{"compound": "Fm-3m PbSe(111) on R-3c Fe2O3(0001)", "method": "r2SCAN+rVV10 with HSE06 band edges", "valence band offset ΔE_v (positive if lower in Fe2O3) [eV]": 2.55}
{"compound": "Al(111) on BeO(10−10) (wurtzite structure)", "method": "r2SCAN+rVV10", "interlayer distance at the interface [Å]": 2.47}
{"compound": "tetragonal TiAl3(112)/rhombohedral CuAlO2(11-20) stack", "method": "r2SCAN+rVV10", "remark": "this method failed a lab check: work of separation", "interface separation energy [J/m^2]": 1.40}
{"compound": "P-3m1 PtTe2(0001) on Imma MgB7(001)", "method": "r2SCAN+rVV10 with HSE06 band edges", "remark": "this method failed a lab check: a barrier's change between two metals on one substrate", "E_c − E_F at the interface [eV]": 0.63, "E_F − E_v at the interface [eV]": 1.53}
{"compound": "crystalline W3HfC4/HfO2 stack, interfacial oxygen 2 nm⁻²", "method": "DFT (r2SCAN)", "remark": "a learned potential made the glass", "work function Φ of the detached electrode [eV]": 5.471, "W_sep (unrelaxed) [J/m^2]": 3.432}
{"compound": "cubic GaAs(100)/cubic ZnSe(100) junction, coincidence cell 2", "experimental value": "the interface of GaAs with ZnSe: valence band offset = 0.96 eV (in size)", "method": "r2SCAN+rVV10", "valence band offset ΔE_v (positive if lower in ZnSe) [eV]": 0.45}
{"compound": "Sn(100) on HfSi2(101) (C49 structure)", "method": "r2SCAN+rVV10", "work of interfacial separation per unit area [J/m^2]": 1.60, "interfacial work of adhesion (bounded above by 2γ of the metal) [J/m^2]": 1.19, "Young–Dupré contact angle [deg]": 0, "interlayer distance at the interface [Å]": 2.08}
{"compound": "P-6m2 WC(11-20) on Pnna BiTaO4(010)", "method": "r2SCAN+rVV10", "shortest interatomic distance across the interface [Å]": 1.88, "interface dipole barrier [eV]": 1.75}
{"compound": "P-43m Cu3VS4(110) on F-43m CdSe(110)", "method": "r2SCAN+rVV10 with HSE06 band edges", "valence band offset ΔE_v (positive if lower in CdSe) [eV]": 0.37, "conduction band offset ΔE_c (positive if lower in CdSe) [eV]": 0.98}
{"compound": "CoSi2 on Si(110), with segregated H", "method": "r2SCAN with HSE06 band edges", "remark": "this method failed its lab check", "E_c − E_F at the interface [eV]": 0.59, "E_F − E_v at the interface [eV]": 0.53}
{"compound": "film of ScB2 on 4H-SiC(0001)", "method": "DFT (r2SCAN)", "energy per unit interface area [J/m^2]": 0.83}
{"compound": "P-31m Ta2N(0001) on P4/nmm CaHCl(001)", "method": "r2SCAN+rVV10", "remark": "this method failed a lab check: work of separation", "interface separation energy [J/m^2]": 0.64}